DFT results

formula; symmetry; theory; result
Ca₂PtZn; Amm2; DFT-r2SCAN; "interband contribution to ε_2 at 3 eV 6.8; interband contribution to ε_2 at 5 eV 4.1"
BaPd2Al2; I4/mmm; DFT-r2SCAN; "interband contribution to ε_2 at 0.5 eV 62; interband contribution to ε_2 at 0.75 eV 43; interband contribution to ε_2 at 1 eV 33; interband contribution to ε_2 at 1.25 eV 33; interband contribution to ε_2 at 1.5 eV 25; interband contribution to ε_2 at 2 eV 10"